We ran LAK on r²SCAN geometries on an O atom (bonded to 2 In and 1 Zn; to 2 In and 2 Zn without the defect; 3.76 Å from the defect) at interstitial H (charge -1; as a hydroxyl; nearest metals Zn at 2.4 Å, Zn at 2.4 Å, Ga at 2.7 Å, In at 3.0 Å and Zn at 3.4 Å) in amorphous InGaZnO4 with a low mass density of 5.24 g cm⁻³ (remark: such values missed their lab check; a learned potential made the glass; metals trap two of the electrons, and in HSE06 such forms are almost never as stable as charge +1; includes a lasting rearrangement of the glass) and found that its ¹⁷O quadrupolar coupling constant C_Q is 4.80 MHz.